First-principles data

Within r2SCAN, an ordered alloy with Be on 1 of 8 Ga sites in GaAs (F-43m) (neutral Ga7BeAs8 cell of symmetry F-43m, in tension along [111], other stresses relaxed) is found to have a shortest Be-As distance (among the unstrained crystal's neighbours, at the highest stress) of 2.27 Å, a longest Be-As distance (among the unstrained crystal's neighbours, at the highest stress) of 2.84 Å, a shortest Ga-As distance (among the unstrained crystal's neighbours, at the highest stress) of 2.46 Å and a longest Ga-As distance (among the unstrained crystal's neighbours, at the highest stress) of 2.72 Å.